Calculated properties

| Compound | Symmetry | System | Functional | Remark | Result |
|---|---|---|---|---|---|
| AlN | - | complex formed by a N vacancy and a Zn-on-Al substitution (V_N–Zn_Al), total magnetization (μB): 0 for q = 0, 1 for q = -1 | r2SCAN | this method missed its lab check | transition level ε(−/0) measured from the VBM 4.23 eV; transition level ε(−/0) measured down from the CBM 0.67 eV |
| bilayer of a-Al2O3 on top of a-InGaZnO4 | - | O atom (bonded to 3 Al at 1.75 to 1.84 Å; 3.0 Å from the defect's centre; 2.8 Å into the amorphous Al2O3 from the interface) at an O vacancy with 2 N in place of 2 O beside it (charge +6; 0.1 Å into the amorphous Al2O3 from the interface) in a stack | HSE06 ΔSCF | atoms' shifts narrowly missed their lab check; one small model of the interface; includes a wider rearrangement of the stack; an unsure alignment; atoms move off their sites | O 1s core-level shift relative to the same atom in the defect-free structure 2.36 eV |
| C | Fd-3m | Fe on C's site, charge -1, spin 1/2, about C3v symmetry, nucleus: C with 4 C at 1.52 to 1.55 Å, 3.97 Å from the atom with the most spin, mean of 3 alike | HSE06 | - | smallest-magnitude principal component of the carbon-13 HFC tensor 9.39 MHz; ¹³C hyperfine tensor eigenvalue with the second-largest absolute value 9.54 MHz; largest-magnitude principal value of the ¹³C hyperfine tensor 12.5 MHz; part of the ¹³C hyperfine constant a_iso due to core-electron spin polarization -0.64 MHz |
| bare W(110) slab | - | C atom (bonded to 3 H and N; one of 8 alike) of intact adsorbed Zr(NMe2)4, adsorbed at a surface density of 0.88 × 10¹⁴ per cm² | RPBE ΔSCF on r2SCAN+rVV10 geometries | its lab check passed, but had no case like this; at best metastable, as a reacted form is lower | BE(C 1s) relative to the Fermi edge with single-line experimental calibration 285.49 eV |